First-principles data

When Ni₅LaSb₃ (No. 123) is calculated with DFT-r2SCAN, the formation energy is -0.39 eV per atom. We ran DFT-r2SCAN on MoW₂Rb₆O₁₂ (No. 70) and found that its formation energy is -2.32 eV per atom. We ran r2SCAN+rVV10 on NaBeF3 (P21/c) and found that its formation energy is -3.33 eV per atom. When tantalum oxide triiodide (No. 12) is calculated with r2SCAN+rVV10, the formation energy is -1.26 eV per atom. When LuLiC (No. 216) is calculated with r2SCAN+D4, the formation energy is -0.32 eV per atom. We ran r2SCAN+rVV10 on indium selenobromide (No. 59) and found that its formation energy is -0.81 eV per atom. We ran DFT-r2SCAN on AlAg₂Zr₂ (No. 139) and found that its formation energy is -0.11 eV per atom. When aluminum oxide bromide (No. 59) is calculated with r2SCAN+D4, the formation energy is -2.37 eV per atom. When Li₅OBr₃ (No. 123) is calculated with DFT-r2SCAN, the formation energy is -1.81 eV per atom. We ran r2SCAN+rVV10 on HgPb₄Te₅ (No. 87) and found that its formation energy is -0.38 eV per atom. When dipotassium diselenide (No. 176) is calculated with DFT-r2SCAN, the formation energy is -1.08 eV per atom. We ran DFT-r2SCAN on Sc₂CdS₄ thiospinel and found that its formation energy is -1.82 eV per atom. When Sc₂LiO₃ (No. 12) is calculated with DFT-r2SCAN, the formation energy is -3.18 eV per atom. When AlSnF5 (C2/c) is calculated with DFT-r2SCAN, the formation energy is -3.20 eV per atom. When AuSbTe (No. 164) is calculated with r2SCAN+rVV10, the formation energy is -0.05 eV per atom. We ran DFT-r2SCAN on eulytite (bismuth orthosilicate) and found that its formation energy is -2.18 eV per atom. When PdIBr (P21/c) is calculated with rev-vdW-DF2, the formation energy is -0.27 eV per atom. When AgZr2S3Cl3 (P31m) is calculated with r2SCAN+rVV10, the formation energy is -1.64 eV per atom. When SnTh₂Po (No. 194) is calculated with DFT-r2SCAN, the formation energy is -0.79 eV per atom. When BaSb₂ (No. 11) is calculated with r2SCAN+rVV10, the formation energy is -0.90 eV per atom. When Th2Sb2AsSe (P4mm) is calculated with DFT-PBEsol, the formation energy is -1.19 eV per atom. We ran HSE06+D3 on SnKAs (No. 160) and found that its formation energy is -0.46 eV per atom. When Ag₂BaS₂ (No. 164) is calculated with r2SCAN+rVV10, the formation energy is -1.05 eV per atom. We ran r2SCAN+rVV10 on KPO₂Br₂ (No. 15) and found that its formation energy is -1.69 eV per atom. When TaGe2 (Cmcm) is calculated with r2SCAN+rVV10, the formation energy is -0.02 eV per atom. When Al₄GaZr₂Li (No. 123) is calculated with DFT-r2SCAN, the formation energy is -0.48 eV per atom. When Pd₈Y₃Sb₄ (No. 225) is calculated with DFT-r2SCAN, the formation energy is -0.88 eV per atom. We ran DFT-r2SCAN on NaBaBN2 (P4/nmm) and found that its formation energy is -1.01 eV per atom. When AlCuK₂F₆ (No. 225) is calculated with DFT-r2SCAN, the formation energy is -3.03 eV per atom. We ran DFT-r2SCAN on InPd₂Na (No. 65) (no spin) and found that its formation energy is -0.39 eV per atom. When MoHf₂Li₁₀N₈ (No. 11) is calculated with DFT-r2SCAN, the formation energy is -1.06 eV per atom. We ran DFT-HSE06 on SrRbAs (No. 216) and found that its formation energy is -0.72 eV per atom.